Simulation summary

According to r2SCAN+rVV10, amorphous Ta₂O₅-ZrO₂-SiO₂ (molar ratio 42.9:45.7:11.4) (remark: a learned potential made the glass) has a k_min(300 K) in the Cahill-Pohl model of 0.83 W/mK, a Cahill-Pohl minimum thermal conductivity at high temperature of 0.91 W/mK, a longitudinal sound speed cL of 4.44 km s⁻¹ and a transverse sound velocity of 2.42 km s⁻¹. According to r2SCAN+rVV10, amorphous Si₀.₆₈Y₀.₂Al₀.₁₂O₀.₅₇N₀.₈₅ (remark: a learned potential made the glass) has a k_min(300 K) in the Cahill-Pohl model of 1.3 W/mK, a Cahill-Pohl minimum thermal conductivity at high temperature of 1.7 W/mK, a longitudinal sound speed cL of 7.70 km s⁻¹ and a transverse sound velocity of 4.27 km s⁻¹. According to r2SCAN+rVV10, amorphous HfO₂-TiO₂-Ta₂O₅-ZrO₂ (molar ratio 57.8:23.5:7:11.8) (remark: a learned potential made the glass) has a k_min(300 K) in the Cahill-Pohl model of 0.96 W/mK, a Cahill-Pohl minimum thermal conductivity at high temperature of 1.1 W/mK, a longitudinal sound speed cL of 5.03 km s⁻¹ and a transverse sound velocity of 2.59 km s⁻¹. According to r2SCAN+rVV10, amorphous Ga₂O₃-In₂O₃ (38 mol% In₂O₃, balance Ga₂O₃) (remark: a learned potential made the glass) has a k_min(300 K) in the Cahill-Pohl model of 0.97 W/mK, a Cahill-Pohl minimum thermal conductivity at high temperature of 1.1 W/mK, a longitudinal sound speed cL of 5.24 km s⁻¹ and a transverse sound velocity of 2.67 km s⁻¹.